Calculated properties

Calculations on Pt(Si) in C40 tungsten disilicide (substituted fraction x = 1/18) with HSE06 yield a calculated energy separation between the highest filled and lowest empty states of 0.000 eV.
Calculations on Sb(Al) in tetragonal RuAl2 (I4/mmm, No. 139) (substituted fraction x = 1/32) with rVV10 yield a calculated energy separation between the highest filled and lowest empty states of 0.000 eV.
With r²SCAN+D3(BJ), we obtain for As(Se) in trigonal Hf2PtS5Se (P3m1, No. 156) (substituted fraction x = 1/4) (remark: doubtful: the moment doesn't fit the electron count, so bands are partly filled on this k-mesh) a calculated energy separation between the highest filled and lowest empty states of 0.000 eV.
With SOGGA, we obtain for a neutral F interstitial in In3GaAs4 (R3m) (48-atom cell) a calculated energy separation between the highest filled and lowest empty states of 0.000 eV.
With PBEsol, we obtain for neutral v(Pd) (site 3 of 5) in tetragonal PtPd12Sn3 (P4/mmm, No. 123) (32 atoms/cell) a calculated energy separation between the highest filled and lowest empty states of 0.000 eV.
With HSE06@PBE, we obtain for C substituting for N (next to 4 Hf and 1 N) in Hf2N2O (C2/m) (8.33% C) a calculated energy separation between the highest filled and lowest empty states of 1.279 eV, a net spin magnetisation per cell of 1 μB and a maximum site-projected spin moment of 0.143 μB.
Calculations on neutral v(Te) (next to 3 Sb) in trigonal Sn2Sb2Te5 (P-3m1, No. 164) (36 atoms/cell) with v2-sregTM yield a calculated energy separation between the highest filled and lowest empty states of 0.000 eV.
With HSE06, we obtain for C(As) in SC16 gallium arsenide (doped with 12.5% carbon) a calculated energy separation between the highest filled and lowest empty states of 0.000 eV.
With PBEsol, we obtain for Ru(Te) in beta-tellurium trioxide (substituted fraction x = 1/8) a calculated energy separation between the highest filled and lowest empty states of 0.036 eV.
Calculations on trigonal MgPbSnS3 (P3m1, No. 156) with TM yield a calculated energy separation between the highest filled and lowest empty states of 0.161 eV.
Calculations on Te(S) in trigonal SnPt2SSe5 (P3m1, No. 156) (substituted fraction x = 1/4) with r²SCAN+D3(BJ)-ATM yield a calculated energy separation between the highest filled and lowest empty states of 0.083 eV.
With r2SCAN, we obtain for Sn(Sb) (site 4 of 6) in a sheet of Sb2SSeTe (substituted fraction x = 1/18) a calculated energy separation between the highest filled and lowest empty states of 0.000 eV.
With r²SCAN+D3(BJ), we obtain for neutral v(As) (site 2 of 3) in monoclinic In2Ga4As5Sb (C2, No. 5) (24 atoms/cell) a calculated energy separation between the highest filled and lowest empty states of 0.000 eV.
Calculations on Ga(Ge) in monoclinic SnHfGe2O7 (C2, No. 5) (doped with 16.7% gallium) with GW (G₀W₀@HSE06) yield a calculated energy separation between the highest filled and lowest empty states of 2.348 eV.
Calculations on Pb(In) (site 5 of 6) in triclinic In6PAs2Sb3 (P1, No. 1) (substituted fraction x = 1/12) with HSE06 yield a calculated energy separation between the highest filled and lowest empty states of 0.000 eV.
Calculations on orthorhombic ZrPdSi (Pnma, No. 62) with HISS yield a calculated energy separation between the highest filled and lowest empty states of 0.000 eV.